DFT results

Task: estimate the r²SCAN result for antimony-121 Mössbauer spectra of c-Na3SbS4.
Answer: δ(Sb) relative to InSb 2.68 mm/s and quadrupole coupling eQV_zz at the Sb site 0.00 mm/s

Q: What does r²SCAN give for Li2YScSe4 (#10)?
A: The atomic volume is 21.9 A^3/atom.

Task: estimate the r²SCAN result for CaPd4Si4 (P42/nmc).
Answer: average volume of calcium atoms by Bader partitioning 14.2 Å^3, average volume of palladium atoms by Bader partitioning 19.1 Å^3 and average volume of silicon atoms by Bader partitioning 14.4 Å^3

Task: estimate the r²SCAN result for PdCrIrO6 (P-31c).
Answer: density of states at the Fermi level with spin-orbit coupling 0.29 per eV per atom